First-principles data

When an O atom (neighbours Ga at 1.84 Å (which has 4 O), Ga at 1.89 Å (3 O), Zn at 2.05 Å (4 O); 2.44 Å from the defect) at an O vacancy (charge 0; the missing O was bonded to 2 Ga and 1 Zn; nearest metals Ga at 1.4 Å, Ga at 1.7 Å, Zn at 2.1 Å, Ga at 3.5 Å and Ga at 3.8 Å) in amorphous Ga-Zn oxide (Ga:Zn = 2:1) is calculated with LAK with a full core hole on r2SCAN geometries (remark: such values missed their lab check; a learned potential made the glass), the O K-edge NEXAFS onset shift referenced to the same atom without the defect is 0.07 eV and the O K-edge XAS centroid shift vs. the same atom in the defect-free structure is 0.21 eV.
When outward diffusion of F at the Si-terminated tetragonal WSi2(112) surface (the most weakly bound atom of an adsorbed layer of 4.8 F atoms/nm² (4 per cell), with the others left on the surface, from its most stable site 2.15 to 4.3 Å deep to that up to 2.15 Å deep) is calculated with RPBE + harmonic transition-state theory on rescaled rev-vdW-DF2 geometries and vibrations (remark: not checked against measurements; metastable, as a structure with a displaced host atom lies lower), the log₁₀(k/s⁻¹) at 200 °C is 2.9, the log₁₀(k/s⁻¹) at 300 °C is 4.7 and the log₁₀(k/s⁻¹) at 400 °C is 5.9.